First-principles data

Compound; Symmetry; Functional; Result
K2B2S7; C2/c; r2SCAN; "K 3p electron count per atom (filled states) 6.0; centre of gravity of the occupied K 3p states with respect to the top of the valence band -13.14 eV; B 2p electron count per atom (filled states) 2.3; S 3p electron count per atom (filled states) 4.4; centre of gravity of the occupied S 3p states with respect to the top of the valence band -2.88 eV"
CePtGe; Pmmn; r2SCAN; "Ce 5d electron count per atom (filled states) 2.2; EF-referenced center of mass of the occupied Ce 5d partial DOS -2.94 eV; Ce 4f electron count per atom (filled states) 1.2; EF-referenced center of mass of the occupied Ce 4f partial DOS -0.40 eV; Pt 5d electron count per atom (filled states) 8.9; EF-referenced center of mass of the occupied Pt 5d partial DOS -3.57 eV"
Sc₄ZrNi₅; P4/mmm; r2SCAN; "Sc 3d electron count per atom (filled states) 1.9; EF-referenced center of mass of the occupied Sc 3d partial DOS -2.21 eV; Zr 4d electron count per atom (filled states) 3.2; EF-referenced center of mass of the occupied Zr 4d partial DOS -2.76 eV; Ni 3d electron count per atom (filled states) 8.9; EF-referenced center of mass of the occupied Ni 3d partial DOS -2.17 eV"
Ca4CuGa; I422; r2SCAN; "Cu 3d electron count per atom (filled states) 9.9; EF-referenced center of mass of the occupied Cu 3d partial DOS -2.79 eV; Ga 4s electron count per atom (filled states) 1.7; EF-referenced center of mass of the occupied Ga 4s partial DOS -5.85 eV; Ga 4p electron count per atom (filled states) 3.4; EF-referenced center of mass of the occupied Ga 4p partial DOS -1.42 eV"
BaU₄O₁₀; I4/mmm; r2SCAN+U; "Ba 5p electron count per atom (filled states) 5.9; EF-referenced center of mass of the occupied Ba 5p partial DOS -12.06 eV; U 6d electron count per atom (filled states) 1.4; EF-referenced center of mass of the occupied U 6d partial DOS -5.29 eV; U 5f electron count per atom (filled states) 2.6; EF-referenced center of mass of the occupied U 5f partial DOS -2.14 eV"
C₂₈H₂₆N₄O₁₀S₂; P1̄; r2SCAN+rVV10; "N 2p electron count per atom (filled states) 3.3; centre of gravity of the occupied N 2p states with respect to the top of the valence band -5.28 eV; S 3p electron count per atom (filled states) 3.8; centre of gravity of the occupied S 3p states with respect to the top of the valence band -3.62 eV"
Na3LiPu2Te6; C2/m; r2SCAN+rVV10; "Pu 6d electron count per atom (filled states) 2.4; Pu 5f electron count per atom (filled states) 5.2; centre of gravity of the occupied Pu 5f states with respect to the top of the valence band -1.32 eV; Te 5s electron count per atom (filled states) 1.7; centre of gravity of the occupied Te 5s states with respect to the top of the valence band -9.93 eV; Te 5p electron count per atom (filled states) 4.6"
C14H10Br2HgN4S2; C2/c; r2SCAN+rVV10; "H 1s electron count per atom (filled states) 0.7; centre of gravity of the occupied H 1s states with respect to the top of the valence band -6.19 eV; S 3p electron count per atom (filled states) 3.9; centre of gravity of the occupied S 3p states with respect to the top of the valence band -3.12 eV; Br 4p electron count per atom (filled states) 5.6; centre of gravity of the occupied Br 4p states with respect to the top of the valence band -1.16 eV"
Sc₆GeTe₃S₂; C2/m; r2SCAN; "Te 5s electron count per atom (filled states) 1.7; EF-referenced center of mass of the occupied Te 5s partial DOS -12.40 eV; Te 5p electron count per atom (filled states) 4.7; EF-referenced center of mass of the occupied Te 5p partial DOS -3.99 eV; S 3p electron count per atom (filled states) 4.8; EF-referenced center of mass of the occupied S 3p partial DOS -5.54 eV"
Ba₃AgAu; P1̄; r2SCAN; "Ba 5p electron count per atom (filled states) 6.0; EF-referenced center of mass of the occupied Ba 5p partial DOS -14.59 eV; Ag 4d electron count per atom (filled states) 9.9; EF-referenced center of mass of the occupied Ag 4d partial DOS -5.06 eV; Au 5d electron count per atom (filled states) 9.8; EF-referenced center of mass of the occupied Au 5d partial DOS -4.64 eV"
La₂Sc₂Sn₂O; I4/mmm; r2SCAN; "Sn 5s electron count per atom (filled states) 1.3; EF-referenced center of mass of the occupied Sn 5s partial DOS -7.53 eV; Sn 5p electron count per atom (filled states) 3.2; EF-referenced center of mass of the occupied Sn 5p partial DOS -2.07 eV; O 2p electron count per atom (filled states) 5.0; EF-referenced center of mass of the occupied O 2p partial DOS -5.83 eV"
Tl₃ScPu₂Te₆; C2/m; r2SCAN+rVV10; "Tl 6s electron count per atom (filled states) 1.9; centre of gravity of the occupied Tl 6s states with respect to the top of the valence band -4.96 eV; Tl 6p electron count per atom (filled states) 1.0; Sc 3d electron count per atom (filled states) 1.6; centre of gravity of the occupied Sc 3d states with respect to the top of the valence band -2.16 eV; Pu 6d electron count per atom (filled states) 2.1"
Na₃POS₃; Cmc2₁; r2SCAN; "P 3p electron count per atom (filled states) 1.7; centre of gravity of the occupied P 3p states with respect to the top of the valence band -5.12 eV; O 2p electron count per atom (filled states) 5.1; centre of gravity of the occupied O 2p states with respect to the top of the valence band -3.49 eV; S 3p electron count per atom (filled states) 4.8; centre of gravity of the occupied S 3p states with respect to the top of the valence band -1.53 eV"
La₆RhAg₅; Cmmm; r2SCAN; "La 5d electron count per atom (filled states) 2.3; EF-referenced center of mass of the occupied La 5d partial DOS -1.79 eV; La 4f electron count per atom (filled states) 0.2; EF-referenced center of mass of the occupied La 4f partial DOS -1.61 eV; Rh 4d electron count per atom (filled states) 8.3; EF-referenced center of mass of the occupied Rh 4d partial DOS -2.34 eV"
Pd₈AgBi₂; C2/m; r2SCAN; "Pd 4d electron count per atom (filled states) 9.4; EF-referenced center of mass of the occupied Pd 4d partial DOS -2.42 eV; Ag 4d electron count per atom (filled states) 9.8; EF-referenced center of mass of the occupied Ag 4d partial DOS -4.20 eV; Bi 6s electron count per atom (filled states) 1.7; EF-referenced center of mass of the occupied Bi 6s partial DOS -11.17 eV"
TaMnSi; Amm2; r2SCAN; "Ta 5d electron count per atom (filled states) 4.2; EF-referenced center of mass of the occupied Ta 5d partial DOS -2.70 eV; Mn 3d electron count per atom (filled states) 5.8; EF-referenced center of mass of the occupied Mn 3d partial DOS -2.30 eV; Si 3p electron count per atom (filled states) 3.1; EF-referenced center of mass of the occupied Si 3p partial DOS -3.98 eV"